According to r²SCAN+rVV10, Zn(OH)2·3H2O (space group C2) has an E_form of -1.13 eV atom⁻¹.
According to r2SCAN, CdAs4 (space group P21/c) has a V/N of 24.6 A^3/atom.
At the HSE06 level, KAlS2O8 (space group P-3m1, No. 164) shows a calculated band-gap energy of 7.77 eV.
At the r2SCAN level, Rb2Pt3S4 (space group Fddd) shows an E_form of -0.86 eV atom⁻¹.
According to HSEsol, PtPS (space group P21/c, No. 14) has a magnetic moment of 0.00 μB per atom.
According to r²SCAN+rVV10, ScMgKSe3 (space group R3m, No. 160) has a magnetic moment of 0.00 μB per atom.
At the PBE level, MgYSi (space group Pnma, No. 62) shows a magnetic moment of 0.00 μB per atom.
At the vdW-DF3-opt2 level, alpha-TiNBr (space group Pmmn, No. 59) shows a volumetric mass density of 4.32 g/cc and an E_compound − E_competing phases of -32 meV atom⁻¹.
According to PBE, LiB2H6 (space group P2, No. 3) has a magnetic moment of 0.00 μB per atom.
According to DD-r²SCANH with spin-orbit coupling, InRbTe2 (space group I4/mcm, No. 140) has a DD-r2SCANH minimum direct gap minus fundamental gap of 0.53 eV.
At the r²SCAN+D4 level, Si3N2H3Cl11 (space group P1, No. 1) shows a V/N of 22.7 A^3/atom.
At the r²SCAN+U level, U2NaKO6 (space group Pmc21, No. 26) shows an E_form of -3.13 eV atom⁻¹.